First-principles data

* Mo2Se3Te in P3m1: PBE+D3(BJ) hole mass (harmonic mean over directions) 1.153 m_e
* O₄ScTa in Cmc2₁, No. 36: MACE-MPA-0 (machine-learned potential) volume 13.0 Å³/atom